Simulation summary

Q: What does harmonic transition-state theory on r²SCAN+rVV10//rev-vdW-DF2 give for the reaction Ir(C2H4)2(Cp)* + O* → Ir(cyclo[CCHCHCHCH])(C2H4)2* + OH* on Ir(111) precovered with 7.4 O per nm² (lateral cell area: 1.61 nm²) (remark: the same calculation in rev-vdW-DF2 missed its lab check on clean surfaces' barriers; may be too fast, as any rise to the separated fragments isn't counted)?
A: The log10 of the forward rate constant in s⁻¹ (200 °C, per site at unit coverages) is 4.7, the log10 of the forward rate constant in s⁻¹ (300 °C, per site at unit coverages) is 6.3 and the log10 of the forward rate constant in s⁻¹ (400 °C, per site at unit coverages) is 7.4.